Simulation summary

| Crystal | Symmetry | System | Functional | Remark | ω_max(Γ) [cm-1] | experiment |
|---|---|---|---|---|---|---|
| wurtzite CdSe | P63mc, #186 | under uniaxial strain of +3% in the [0001] direction | bond-order (force field) | without LO-TO splitting | 224 | - |
| Mg14NaTa | P-6m2, #187 | - | MACE-MPA-0 (machine-learned potential) | without LO-TO splitting | 243 | - |
| zinc-blende AlP | F-43m, #216 | under uniaxial strain of +1.6% in the [110] direction | PBEsol | without LO-TO splitting | 434 | unstrained AlP (zincblende, F-43m): zone-centre TO phonon 54.5 meV |
| PtPdSi2 | P21/m | -3% biaxial strain in the (010) plane | PET-OMat-S (machine-learned potential) | without LO-TO splitting | 396 | - |